1. rhombohedral V4SiGe3 [R3]: DFT (PBEsol) DOS within ~0.4 eV of EF 0.631 states/eV per atom, shear modulus (VRH average) 88.28 GPa, isotropic Young's modulus in the Voigt–Reuss–Hill (VRH) scheme 226.9 GPa, maximum phonon frequency at Γ (simulation cell) 433.6 cm-1, enthalpy of mixing ΔH_mix from the P213 end members VGe and VSi 7.057 meV atom⁻¹, Hill-averaged Poisson ratio 0.285